Calculated properties

According to PBEsol+DMFT, AlPd$_3$ (space group Pm$\bar{3}$m, #221) has a calculated band gap E$_g$ of 0.00 eV. According to PBEsol+DMFT, Y3Ni4As4 (space group Immm) has a max. long-lived d moment (PM state) of 0.094 μ_B, a highest instantaneous on-site magnetic moment of the d electrons of 0.976 μ_B and a quasiparticle mass enhancement of 1.184. At the MACE-MPA-0 (machine-learned potential) level, Al$_7$Ni (space group I4/mmm, #139) shows a B$_0$ of 98 GPa. According to GGA-PBEsol, RaSSrTe (space group R3m, #160) has a wavenumber of the lowest-lying optical phonon at the Brillouin zone centre (negative if imaginary) of 67.95 cm^-1, a mean clamped-ion dielectric constant of 5.692, an isotropically averaged refractive index n(λ → ∞) of 2.386 and a birefringence (n$_e$ − n$_o$) of -0.003.